Computed values

| compound | symmetry | case | functional | remark | result |
|---|---|---|---|---|---|
| KYTe2 | R-3m | temperature: 300, mass of: K, mass: 204.4 | Boltzmann equation in r2SCAN+rVV10, with K's mass set to 204.4 | - | share of the lattice thermal conductivity that is tunnelling between modes at 300 K by the Boltzmann equation in r2SCAN, with one element's mass changed 2.69 %; share of the heat-carrying phonons' scattering that is by four-phonon collisions at 300 K by the Boltzmann equation in r2SCAN, with one element's mass changed 9.6 %; free path beyond which half of the heat is carried at 300 K by the Boltzmann equation in r2SCAN, with one element's mass changed 17.6 nm; lattice thermal conductivity along a at 300 K by the Boltzmann equation in r2SCAN, with one element's mass changed 2.15 W/(m K); lattice thermal conductivity along b at 300 K by the Boltzmann equation in r2SCAN, with one element's mass changed 2.15 W/(m K); lattice thermal conductivity along c at 300 K by the Boltzmann equation in r2SCAN, with one element's mass changed 1.64 W/(m K) |
| CuGd3O6 | No. 2 | temperature: 300 | r2SCAN+U | without scattering by spins | lattice thermal conductivity in its best direction at 300 K by the Boltzmann equation in r2SCAN+U 3.94 W/(m K); mean lattice thermal conductivity with one isotope of each element at 300 K by the Boltzmann equation in r2SCAN+U 3.59 W/(m K); lattice thermal conductivity along a at 300 K by the Boltzmann equation in r2SCAN+U 3.93 W/(m K); lattice thermal conductivity along b at 300 K by the Boltzmann equation in r2SCAN+U 3.75 W/(m K); lattice thermal conductivity along c at 300 K by the Boltzmann equation in r2SCAN+U 3.12 W/(m K) |